First-principles data

At the SevenNet-l3i5 (machine-learned potential) level, paraelectric NbLiO3 shows an energy relative to the R3c structure of 30.11 meV/atom.

At the MACE-MPA-0 (machine-learned potential) level, tetragonal ScBiO3 [P4mm, tetragonal] shows an energy relative to the R3c structure of 89.20 meV/atom.